First-principles data

| Compound | Space group | Method | Remark | Lowest plasmon resonance energy (max-conductivity or avg. polarization) [eV] |
|---|---|---|---|---|
| 1T-TaS2 | - | r2SCAN, for the best-conducting or the mean polarisation | above a zero of ε1 at 2.75 eV that is too damped to count | 21.97 |
| Na3SnBi2 | Pmma, #51 | r2SCAN+rVV10, for the best-conducting or the mean polarisation | - | 3.60 |
| C15b CaMgNi4 | - | r2SCAN, for the best-conducting or the mean polarisation | above a zero of ε1 at 4.28 eV that is too damped to count | 8.77 |
| Li2B | Cmcm, #63 | r2SCAN, for the best-conducting or the mean polarisation | - | 7.50 |
| SrY3Te4 | I4/mmm, #139 | r2SCAN, for the best-conducting or the mean polarisation | - | 2.00 |
| In3SnO6 | Ia-3, #206 | r2SCAN, for the best-conducting or the mean polarisation | - | 1.80 |
| GaB4N4 | P-6m2, #187 | r2SCAN+rVV10, for the best-conducting or the mean polarisation | - | 3.19 |
| SrCuAsF | P4/nmm, #129 | r2SCAN+rVV10, for the best-conducting or the mean polarisation | - | 1.74 |
| Sc3Si5 | Fdd2, #43 | r2SCAN, for the best-conducting or the mean polarisation | above a zero of ε1 at 0.75 eV that is too damped to count | 17.24 |
| In5Se2S4 | R-3m, #166 | r2SCAN+rVV10, for the best-conducting or the mean polarisation | above a zero of ε1 at 0.94 eV that is too damped to count | 15.45 |
| Ba2C3 | I-43d, #220 | r2SCAN, for the best-conducting or the mean polarisation | - | 2.02 |
| ErCoGa | Pnma | r2SCAN, for the best-conducting or the mean polarisation | above a zero of ε1 at 1.54 eV that is too damped to count | 14.46 |